Compound  Case  Method  Remark  Result
2×1-reconstructed Si(100) with both atoms of each dimer terminated by one H apiece  reaction Si-H* + PH2(tBu) → Si-PH(tBu)* + H2 (PH2(tBu) = (tert-butyl)phosphine), 1.18 nm² cell  rev-vdW-DF2//r²SCAN+rVV10  not checked against measurements  reaction energy (from the separated reactants to the separated products) -0.40 eV
gas-phase dissociative electron attachment e⁻ + Sn(O)Me → SnMe⁻ + O  -  PBE0-D3(BJ)//ωB97X-D3(BJ)  not checked against measurements  thermochemical threshold energy at 0 K 2.71 eV
amorphous InGaZnO4  reaction Zn-O + H2O → Zn-OH + H-O of one molecule with one Zn-O bond, at one 1.89 Å bond picked as typical, with the attacked Zn bonded to 4 O, and the leaving O to 2 Ga and 1 Zn at angles of 114° and 128° to the bond  r²SCAN+rVV10  not checked against measurements; a learned potential made the glass; other bonds change too; the search is unsure in glasses with a metal  energy of the molecule beside the bond before it reacts (relative to the free gas and the empty glass) -0.15 eV
the gas-phase dissociative ionization e⁻ + InMe2Et → InMe2⁺ + C2H5 + 2 e⁻  -  r²SCAN-D4//ωB97X-D3(BJ)  not checked against measurements  thermochemical threshold energy at 0 K 8.06 eV
N on O's site in amorphous In-Ga-Zn oxide (In:Ga:Zn = 1:3:2)  at an O site originally bonded to Ga at 1.82 Å, Ga at 1.83 Å, Zn at 1.99 Å  r²SCAN  a learned potential made the glass; not checked against measurements, and a related check on crystals missed; the RPA puts such levels lower in energy; one site in one model  transition level below conduction band (+1/-1) 1.01 eV
a single Ag adatom on monolayer MoS2  unreacted with the surface  GGA-PBEsol  the same calculation in r2SCAN+rVV10 missed its lab check  binding energy against the free atom (positive if bound) 0.82 eV
aqueous cleavage of the Si-N bond of Si(NH2)2F-NHSiH3 (a cluster model of silicon nitride) by water (helped by acetic acid)  3 further explicit waters, etchant at 1 mol/L, associative path  PBE0-D3(BJ)/SMD//B3LYP-D4  this method missed its lab check; the change with temperature is unreliable; probably overstates the barrier, as another protonated group would leave first; ωB97M-V's Si-N barriers are far below those from measured etch rates  log10 of the Eyring rate per bond in s⁻¹ (80 °C, 1 mol/L of etchant) 7.0
manganese on the Sc sublattice at the Σ5 (210)[001] symmetric tilt grain boundary in L1₂-ordered Al3Sc  0.89 solute atoms per nm²  LDA  -  magnetic moment of the Mn solute 2.58 μB
gold in place of an tantalum atom in amorphous Ta50N32O18  mean over sites  RPBE on r²SCAN geometries  not checked against measurements; a learned potential made the glass  substitution energy (against bulk Au and bulk Ta) 1.83 eV
amorphous ternary oxide containing indium and zinc in a mole ratio of 1 to 2  O atom (of a hydroxyl; neighbours Zn at 2.04 Å (which has 4 O), In at 2.17 Å (4 O), In at 2.35 Å (6 O); H at 1.004 Å; 1.0 Å from the defect) at an O vacancy holding two H (charge +2; as one H on metal and a hydroxyl; the missing O was bonded to 2 In and 2 Zn; nearest metals Zn at 2.0 Å, In at 2.1 Å, In at 2.6 Å, Zn at 3.0 Å and Zn at 3.0 Å)  LAK on r²SCAN geometries  such values missed their lab check; a learned potential made the glass; the sign means little, as η is near 1  quadrupole coupling C_Q of ¹⁷O -4.56 MHz; field-gradient asymmetry η 0.88
[Cu(CHO2)(H2O)5]⁺(aq)  octahedral, doublet, ligand bound by 1 carboxyl O; ligand, in any protonation state: formate  ωB97M-V/SMD//B3LYP-D4 with no outer waters  -  intrinsic atomic orbital charge on Cu 1.44 e; intrinsic atomic orbital charge on the CHO2 ligand -0.71 e; mean intrinsic atomic orbital charge per water ligand 0.06 e; intrinsic atomic orbital charge on the most positive H 0.439 e; spin population on Cu 0.79
reaction Mo((CH3)3CN)* → Mo* + (CH3)3CN* on Si-terminated hexagonal MoSi2(10-11)  -  rev-vdW-DF2  this method missed its lab check; the saddle has no imaginary mode on a rigid slab; the barrier may be too low, as DFT didn't follow the whole path  activation barrier from the adsorbed reactant 1.15 eV
Co(CO)3(NO)/hydroxylated m-HfO2(-111), OH density 2.3 nm⁻² terminal and 2.3 nm⁻² bridging  coverage 0.76 per nm², intact  ωB97M-V//r²SCAN+rVV10  not checked against measurements; a bond of the surface opens  adsorption energy (negative if bound) -0.90 eV
isolated neutral Li–B atom pair  lowest electronic state found  scalar-relativistic r²SCAN  -  energy of the next electron configuration found above the lowest (1.5 Å apart) 0.56 eV; energy of the next electron configuration found above the lowest (1.6 Å apart) 0.23 eV; energy of the next electron configuration found above the lowest (1.8 Å apart) 0.20 eV
wurtzite GaN alloyed with In at 16.7% of the cation sites  stress-free, one quasi-random Ga40In8N48 cell, uniform polarization reversal through the layered hexagonal structure  r²SCAN  the same calculation in r2SCAN+rVV10 missed its lab check; real films switch at far lower fields  intrinsic coercive field from the path's steepest slope (forward) 36.7 MV/cm; intrinsic coercive field from the path's steepest slope (backward) 36.6 MV/cm
clean Ru(0001)  surface Ru atom (bonded to 9 Ru, and to N of the adsorbate; 0.2 Å above the adsorbate-free surface's top heavy atom; one of 3 alike) beside intact adsorbed HfCp(NMe2)3, coverage 0.99 per nm²  RPBE ΔSCF on r²SCAN+rVV10 geometries  its lab check passed, but had no case like this  core-level Ru 3d5/2 binding energy (from the Fermi level, calibrated to one measured line) 279.81 eV; core-level Ru 3d5/2 binding-energy shift (relative to the substrate's own line) -0.19 eV